Calculated properties

pristine InP (110) facet, surface In atom (bonded to 3 P, and to N of the adsorbate; 0.3 Å below the adsorbate-free surface's top heavy atom) beside intact adsorbed SiMe2(NMe2)2, coverage 0.68 × 10¹⁴ cm⁻² by HSE06 ΔSCF on r2SCAN+rVV10 geometries (remark: its lab check passed, but had no case like this) → EB(In 3d5/2) − EB(substrate In 3d5/2) 0.06 eV